Computed values

compound; symmetry; case; theory; mean distance to the nearest neighbour [Å]; height between the outermost atoms [Å]; lattice constant a [Å]; lattice constant b [Å]
Hf2TiS3Se3; Cm; sheet, 1 layer; r²SCAN+D3(BJ); 2.525; 3.081; 3.626; 18.83